Task: estimate the PBEsol on HSE06 geometries result for a Si dangling bond (backed by two O and one Si) with B in place of the Si (charge 0; 1.0 Å into the amorphous SiO2 from the interface; nearest its centre are B at 0.0 Å, O at 1.4 Å and O at 1.4 Å) in a stack of SiO2-covered Si(110) (remark: atoms' shifts narrowly missed their lab check; one small model of the interface).
Answer: defect-induced O 1s core-level binding energy shift (initial-state approximation, single atom at 4.0 Å from the defect centre, higher-valued of 2 groups there) 0.15 eV and initial-state shift in the 1s binding energy of one oxygen atom caused by the defect centered 4.1 Å away -0.01 eV